{"formula": "Ag3S3TeV", "sg": "R3m, #160", "xc": "PBEsol", "remark": "without LO-TO splitting", "ω_max(Γ) [cm-1]": 400}